First-principles data

Crystal; System; Functional; Remark; Ground-state partial charge on O from Bader analysis [e]; Bader charge on core-ionised O, counting the hole's positive charge [e]; Number of electrons gained by the adsorbate on core-hole formation from Bader analysis, which overestimates the charge transfer
(101)-oriented α-cristobalite SiO2 with a single-silanol surface concentration of 4.9 × 10¹⁴ cm⁻²; "O atom (in Cl2MoO; bonded to Mo) of the adsorbed product of the step O-MoOCl3* + H → O-MoOCl2* + HCl (earlier: MoOCl4 binds at O-H and loses Cl as HCl), surface coverage 0.61 nm⁻²"; r2SCAN on r2SCAN+rVV10 geometries; the product may have lower forms; -0.74; -0.48; 0.26